With r2SCAN, we obtain for Ni$_8$AuInSn$_2$ [#156] (at 16 GPa) a change in volume of -7.813 %.
With PBEsol, we obtain for NiIr$_2$Cu$_3$ [#47] an elastic Debye temperature of 351.2 K.
With PBEsol, we obtain for LaPdAl [Pnma] a bulk modulus of 85 GPa.
With r2SCAN, we obtain for Hg3ZnSe3Te [Pmm2] a volume of 29.3 Å³ per atom.
With r2SCAN, we obtain for Ti$_4$N$_3$ [#139] (at 5 GPa) a volume of 10.6 Å³ per atom.
Calculations on ordered Ta$_{0.3}$Nb$_{0.7}$ [#12] ((010) biaxial strain, ε = +1%) with r2SCAN yield a volume of 18.1 Å³ per atom.
With PET-OMat-S (machine-learned potential), we obtain for TaFeNi$_2$ [#38] an energy of formation of -0.24 eV per atom.
Calculations on ordered YGa$_2$Sc$_{0.5}$Al$_{0.5}$N$_4$ [#38] with PBEsol yield an onset of strong absorption (10 per μm) of 3.147 eV, a reflectance at 589 nm of 24.19 %, a refractive index at 589 nm of 2.934, an extinction coefficient at 589 nm of 0.061, a refractive index at 193 nm of 2.033 and an extinction coefficient at 193 nm of 1.992.